* HfW3Mo2N6 (C2/m): DFT-PBE density of states within about 0.4 eV of the Fermi level 0.377 states/eV per atom
* Ru-Ir-Ag compound Ru₂IrAg (#25), +0.5% biaxial strain in the (001) plane: DFT-PBEsol density of states within about 0.4 eV of the Fermi level 1.141 states/eV per atom, energy relative to the unstrained cell 1.002 meV/atom, mean in-plane stress, positive in tension 2.163 GPa
* tungsten titanium oxide (WTi₃O₈) (#12), +1.5% biaxial strain in the (010) plane: DFT-PBE density of states within about 0.4 eV of the Fermi level 0.470 states/eV per atom, spin polarisation near the Fermi level 24.30 %, largest spin moment on one atom 0.375 μB, energy relative to the unstrained cell 5.097 meV/atom, mean in-plane stress, positive in tension 5.165 GPa
* iron carbide (Fe₃C₄) (#227), on the lattice of Fe3O4: DFT-PBE density of states within about 0.4 eV of the Fermi level 0.794 states/eV per atom, spin polarisation near the Fermi level 10.46 %, largest spin moment on one atom 1.728 μB
* ruthenium cobalt nickel silicide (RuCo₂NiSi₈) (#8): DFT-PBE density of states within about 0.4 eV of the Fermi level 0.354 states/eV per atom
* ordered W₀.₇₅Mo₀.₂₅Si₂ (#12), at 2 GPa: DFT-PBE density of states within about 0.4 eV of the Fermi level 0.134 states/eV per atom
* Ti2Ni2GeSi (P21/m), +0.5% biaxial strain in the (010) plane: DFT-PBEsol (remark: doubtful: the average over energy may be far from the value at the Fermi level itself, and can even change the other way) density of states within about 0.4 eV of the Fermi level 0.538 states/eV per atom
* TaGeC₂ (#156), P3m1 order with 12% unlike pairs: DFT (LDA) density of states within about 0.4 eV of the Fermi level 0.222 states/eV per atom, energy relative to the P63mc order -140.7 meV/atom
* Co4Ge7Si (C2), +1.5% uniaxial strain along [100], other dimensions held: DFT-PBE density of states within about 0.4 eV of the Fermi level 0.436 states/eV per atom, energy relative to the unstrained cell 2.005 meV/atom, uniaxial stress, positive in tension 3.250 GPa
* AuAg3Sn4 (Pmma): DFT-PBEsol density of states within about 0.4 eV of the Fermi level 0.353 states/eV per atom
* Hf₃Zr₃SiC₂N₃ (#8), +0.8% biaxial strain in the (001) plane: DFT (LDA) density of states within about 0.4 eV of the Fermi level 0.283 states/eV per atom
* niobium tungsten molybdenum selenide (NbW₂MoSe₈) (#25), -1% uniaxial strain along [001]: DFT (LDA) (remark: doubtful: the average over energy may be far from the value at the Fermi level itself, and can even change the other way) density of states within about 0.4 eV of the Fermi level 0.271 states/eV per atom
* FeMnAs (P42/nmc), on the lattice of LiMnAs: DFT-PBEsol density of states within about 0.4 eV of the Fermi level 0.866 states/eV per atom, spin polarisation near the Fermi level -52.41 %, largest spin moment on one atom 3.407 μB; vs experiment: unstrained FeMnAs (P4/nmm): ordered moment = 3.6 μB (for Mn, neutron diffraction)
* TiSeTe (#6): r2SCAN+rVV10 density of states within about 0.4 eV of the Fermi level 0.375 states/eV per atom
* ordered FeS₀.₅Se₀.₅ (#24), on the lattice of Mn2SSe: DFT-PBE (remark: doubtful) density of states within about 0.4 eV of the Fermi level 1.359 states/eV per atom
* tungsten molybdenum oxide (W₂MoO₉) (#123), at 3 GPa: DFT-PBE (remark: doubtful) density of states within about 0.4 eV of the Fermi level 0.099 states/eV per atom
* molybdenum chromium nitride (Mo₃CrN₄) (#12), at 10 GPa: DFT-PBEsol density of states within about 0.4 eV of the Fermi level 0.526 states/eV per atom, largest spin moment on one atom 0.797 μB
* iron telluride (FeTe) (#63): WC density of states within about 0.4 eV of the Fermi level 1.163 states/eV per atom, largest spin moment on one atom 0.604 μB; vs experiment: FeTe (P4/nmm): ordered moment = 2.3 μB (for Fe, approximate)
* ruthenium gold aluminum boride (Ru₃AuAlB₇) (#6), +1% biaxial strain in the (001) plane: DFT-PBE density of states within about 0.4 eV of the Fermi level 0.286 states/eV per atom
* Ru-Ir compound Ru₄Ir₃ (#156), at 3 GPa: WC density of states within about 0.4 eV of the Fermi level 0.863 states/eV per atom
* Y5Si3C (P63/mcm), +2.4% uniaxial strain along [1-100]: DFT (r2SCAN) (remark: doubtful: the average over energy may be far from the value at the Fermi level itself, and can even change the other way) density of states within about 0.4 eV of the Fermi level 0.503 states/eV per atom
* In₂B₄N₃P₃ (#156): r2SCAN+rVV10 (remark: doubtful: the cells may differ in a second way, such as a distortion that only some of them made, so their differences needn't come from the stated change) density of states within about 0.4 eV of the Fermi level 0.256 states/eV per atom
* lanthanum platinum boride (LaPt₂B) (#180), +1.5% biaxial strain in the (0001) plane: DFT (r2SCAN) density of states within about 0.4 eV of the Fermi level 0.314 states/eV per atom
* tungsten oxide (W₃O₈) (#65): AM05 density of states within about 0.4 eV of the Fermi level 0.312 states/eV per atom
* lithium ruthenium phosphide (LiRu₆P₄) (#187): DFT (r2SCAN) density of states within about 0.4 eV of the Fermi level 0.560 states/eV per atom
* indium sodium oxide (In₃Na₅O₄) (#25): r2SCAN+D3(BJ) (remark: doubtful) density of states within about 0.4 eV of the Fermi level 0.116 states/eV per atom
* zirconium molybdenum indium telluride (Zr₂Mo₂InTe₈) (#44), +0.5% biaxial strain in the (001) plane: DFT-PBE density of states within about 0.4 eV of the Fermi level 0.360 states/eV per atom, spin polarisation near the Fermi level -5.51 %, largest spin moment on one atom 0.151 μB, energy relative to the unstrained cell 0.243 meV/atom, mean in-plane stress, positive in tension 0.370 GPa
* HfTiV2O8 (P2), -1.6% biaxial strain in the (001) plane: DFT-PBE density of states within about 0.4 eV of the Fermi level 0.393 states/eV per atom, spin polarisation near the Fermi level 96.69 %, largest spin moment on one atom 1.076 μB, mean in-plane stress, positive in tension -4.537 GPa
* Nb3Ti2Si3 (P63/mcm), on the lattice of Zr3Ti2Si3: DFT (LDA) density of states within about 0.4 eV of the Fermi level 0.972 states/eV per atom
* HfZrSiGe (#51): DFT-PBE density of states within about 0.4 eV of the Fermi level 0.449 states/eV per atom, shear modulus (Hill average) 37.63 GPa, Young's modulus (Hill average) 101.6 GPa, highest zone-centre vibration of the computed cell 323.9 cm⁻¹, Poisson's ratio (Hill average) 0.350, longitudinal speed of sound in a polycrystal 4.449 km/s
* AgGaTe2 (Ama2): DFT-PBEsol density of states within about 0.4 eV of the Fermi level 0.164 states/eV per atom
* W₂V₂Ge₃Si₅ (#6): DFT (LDA) density of states within about 0.4 eV of the Fermi level 0.324 states/eV per atom